PdPtZr6 (Pm-3, no. 200), neutral platinum monovacancy, 32-site supercell, all Δμ = 0 relative to the elemental phases by MS0 (remark: doubtful: it includes the strain energy of another functional's geometry) => formation energy E_f 5.10 eV
GeSi4C2 (Cm), neutral Si vacancy (site 1 of 8), 42-atom cell, from the pure elements by SevenNet-l3i5 (machine-learned potential) (remark: doubtful: it relaxed to a cell whose proportions differ from the given one's by over 8%) => formation energy E_f -0.05 eV